Simulation summary

crystal & symmetry & system & functional & remark & result \\
\hline
4H-SiC & P63mc & In on C's site, 4H polytype, hexagonal (h) C site, charge -1 & PBEsol & from a small supercell, whose images affect the defect strongly & In–Si distance to the 3 nearest Si neighbors 2.26 Å; In–Si stretching force constant for the 3 nearest Si neighbors 15.9 eV/Å²; 4th shortest In–Si interatomic distance 2.28 Å; k_stretch(In–Si) for the 4th nearest Si 14.6 eV/Å² \\
w-aluminium nitride & - & iron interstitial, neutral, 2 unpaired electrons & HSE06 & - & Fe–N distance to the 3 nearest N neighbors 2.03 Å; Fe–N stretching force constant for the 3 nearest N neighbors 9.6 eV/Å²; Fe–Al distance to the 3 nearest Al neighbors 2.27 Å; Fe–Al stretching force constant for the 3 nearest Al neighbors 6.8 eV/Å²; Fe–Al distance (4th to 6th nearest Al atoms) 2.27 Å; Fe–Al stretching force constant for the 4th to 6th nearest Al atoms 7.4 eV/Å² \\
chlorine-passivated Ge(100)-2×1 surface with one chlorine atom on each dimer atom & - & etch step (*Ge)2(*GeCl)GeCl + Br2(g) → (*Ge)2GeBrCl + *GeBrCl (Br2 breaking the Ge-Ge dimer bond), 1.28 nm² cell & RPBE//r²SCAN+rVV10 & r2SCAN+rVV10 missed its lab check on barriers; a lower path may exist & E_act (adsorbed reactants → TS) 0.87 eV; transition state energy E_TS referenced to the free reactants 1.00 eV; reverse activation energy 0.49 eV; largest energy rise from any state to a later one on the reaction profile (overall barrier) 1.28 eV \\
amorphous SiO2 with 4.1 OH groups/nm² & - & C atom (bonded to 3 H and Al; C-Al 2.01 Å) of intact adsorbed AlMe3, coverage 0.69 per nm² & r²SCAN ΔSCF on r²SCAN+rVV10 geometries & its lab check passed, but had no case like this; one small patch, and a learned potential made the glass; the surface is metastable, as it has a lower form; at best metastable, as a reacted form is lower & C 1s XPS peak position on a binding-energy scale zeroed at the adsorbate-free surface's vacuum level and calibrated with one measured line 288.65 eV \\
Al(acac)I adsorbed on Al/Rh-terminated RhAl(110) & - & acac: acetylacetonate & r²SCAN+rVV10//rev-vdW-DF2 & the same calculation in rev-vdW-DF2 missed its lab check; a pose with a barely broken bond is lower; some starts fell apart, so it may be short-lived & E_form (ref. Al(s), CH4(g), H2O(g), HI(g), H2(g)) 0.62 eV \\
gaseous CH3C≡CH & - & name: propyne & B2GP-PLYP-D3(BJ)//ωB97X-D3(BJ) & - & ionisation energy (vertical) 10.45 eV; adiabatic ionization potential 10.17 eV \\
Si(111), with one Cl on each top Si atom & - & C atom (in C2H6In; bonded to 3 H and In; one of 2 alike) of reacted InMe3 (split into C2H6ClIn (with Cl from the slab, with no bond to the surface) and CH3 (on Si)), coverage 0.87 per nm² & r²SCAN ΔSCF on r²SCAN+rVV10 geometries & not checked against measurements; other products may be lower & C 1s core-level shift relative to C bonded to 3 H and In in gas-phase InMe3 -0.55 eV; initial-state part of the C 1s shift (relative to C bonded to 3 H and In in gaseous InMe3) 0.65 eV; final-state (screening) part of the C 1s shift (relative to C bonded to 3 H and In in gaseous InMe3) -1.20 eV \\
Ru at the Σ19 (116)[1-10] symmetric tilt grain boundary in bcc Mo & - & substituting for Mo 2.3 Å from the boundary plane, one solute atom per 0.61 nm² & r2SCAN & this method missed its lab check & segregation energy relative to a substitutional site in bulk Mo (negative = favorable segregation) -0.53 eV \\
gas-phase reaction In(OEt)3 + H2O → In(OH)(OEt)2 + EtOH & - & - & transition-state theory on PBE0-D3(BJ) & not checked against measurements; the saddle lies below the separated products; the reactants first form a complex; the barrier from the reactants' complex may be much higher; at the collision or kT/h limit & log10(k′/s⁻¹), with k′ the pseudo-first-order rate constant at 100 Pa co-reactant and 300 °C 6.9 \\
gas-phase reaction Fe(thd)3 → Fe(thd)2 + thd & - & thd: 2,2,6,6-tetramethyl-3,5-heptanedionato & a collision-limit estimate on r²SCAN-D4//PBE0-D3(BJ) & not checked against measurements; a ground state's spin is unsure & upper limit of log10 k∞ (k∞ in s⁻¹) at 200 °C -7.4; upper limit of log10 k∞ (k∞ in s⁻¹) at 300 °C -2.2; upper limit of log10 k∞ (k∞ in s⁻¹) at 400 °C 1.4 \\
Co(Me-amd)2 adsorbed on Co/Si-terminated CoSi(100) & - & Me-amd: N,N'-dimethylacetamidinate & r²SCAN+rVV10//rev-vdW-DF2 & the same calculation in rev-vdW-DF2 missed its lab check; the energy of spin polarization is rev-vdW-DF2's; may be bound too weakly, as this method favours another spin; the slab's lower magnetic state isn't used & surface binding energy of the adsorbate, E_b (negative if bound) -4.98 eV \\
indium gallium zinc oxide (InGaZnO4) & P2/m & gallium-site osmium, with its cations ordered, net spin 2 μB at charge +3 and 1 μB at charge +2 & r2SCAN & such energies were too low in their lab check & vertical emission energy for recombination of a conduction band electron with the defect in charge state +3 0.56 eV; vertical optical ionization energy, hole to the valence band, initial charge state +3 1.23 eV \\